Computed values

* LiLaOTe [P4/nmm, No. 129]: r2SCAN meta-GGA change of the mean refractive index with pressure 7.56 10⁻³ per GPa, largest stress-optic coefficient 4.2 per TPa, largest acousto-optic figure of merit for longitudinal sound 4.60 10⁻¹⁵ s³/kg, largest Brillouin figure n⁷p²/ρv 152.3 10⁻⁹ m² s/kg
* KSbI₄ [C2/m, No. 12]: a calculation of effective masses (r2SCAN on HSE06+D3's structure, without spin-orbit coupling) mean hole mass 0.65 mₑ, density-of-states mass of the electrons 2.97 mₑ, electron mass in the lightest direction 0.25 mₑ, electron mass in the heaviest direction 11.58 mₑ, electrons' distance to the next band at their edge 0.62 eV, density-of-states mass of the holes 1.26 mₑ
* PbAl₂Te₄ [I422, No. 97]: r2SCAN+rVV10 volume 32.0 Å³ per atom
* NaCaBiSe3 [Cm], gap: HSE06, wavelength: 1550, thickness: 500: r2SCAN+rVV10 with independent particles and HSE06's gap electronic permittivity by independent particles 8.87
* BaCrS₂Br [P4/mmm, No. 123]: r2SCAN+rVV10 density 4.77 g/cm³, energy above competing phases 274 meV/atom, cohesive energy 4.25 eV/atom, states at Fermi level 0.24 per eV per atom
* ThRuTe [F-43m, No. 216]: r2SCAN meta-GGA formation energy -0.84 eV per atom
* RuOCl₂ [Immm, No. 71], (001) surface plane: r2SCAN+rVV10 surface energy 0.15 J/m²
* ScAlO₃ [C2/m, No. 12]: r2SCAN meta-GGA density 3.55 g/cm³, energy above competing phases 29 meV/atom, cohesive energy 6.78 eV/atom; vs experiment: ScAlO3 (perovskite, Pnma): density 4.28 g/cm³
* RbCo₂P₂ [I4/mmm, No. 139]: phonons alone in r2SCAN, at 300 K mean free path of electrons at 300 K in r2SCAN 13.2 nm
* LiZrRuSn [F-43m]: isotropic Eliashberg theory in PBEsol superconducting temperature by isotropic Eliashberg theory 7.0 K
* CsSrAs [P-62m, No. 189]: r2SCAN+rVV10 formation energy -0.84 eV per atom
* Cs₂Ge₂Br₃Cl₃ [P3m1, No. 156]: r2SCAN, of the electrons alone, at long wavelengths refractive index 1.815, birefringence 0.050
* Ta₂Nb₃S₂ [I4/mmm, No. 139]: r2SCAN, from the Fermi surface mean plasma frequency 3.72 eV
* Rb₂BaO₂ [P-3m1, No. 164]: r2SCAN+rVV10 calculated band gap 1.57 eV
* Na₂ZrO₃ [C2/m, No. 12]: r2SCAN+rVV10 volume 12.3 Å³ per atom
* CaSbS₂I [C2/m, No. 12]: derived from perturbation theory for the dielectric response (r2SCAN) largest principal refractive index 2.81, mean Born charge of Sb 3.72 e